Zr monomer on W(211) by GGA-PBEsol → distance to the nearest W atom (at the easiest hop's saddle) 2.63 Å, height above the clean surface's outermost atom (at the easiest hop's saddle) 1.36 Å, Bader charge (at the easiest hop's saddle) 0.85 e, magnitude of its Hirshfeld spin moment (at the easiest hop's saddle) 0.00 μB
the reactant complex of the gas-phase silylation MoI4 + SiHCl3 → Mo(SiCl3)I3 + HI, triplet by ωB97X-D3(BJ) → H-I distance (bond that the reaction forms) 3.37 Å, H-I Mayer bond order (bond that the reaction forms) 0.00